Computed values

r2SCAN+rVV10 run on polar orthorhombic (Pca21) Hf0.5Zr0.5O2 with Eu on 6.25% of the cation sites and compensating vacancies on 1.56% of the O sites, stress-free, one quasi-random Hf15Zr15Eu2O63 cell finished: effective number of nearest neighbors of Eu = 6.4, average bond distance of Eu to its bonded neighbors = 2.307 Å, effective number of nearest neighbors of Hf = 6.7, average bond distance of Hf to its bonded neighbors = 2.132 Å, effective number of nearest neighbors of Zr = 6.6, average bond distance of Zr to its bonded neighbors = 2.141 Å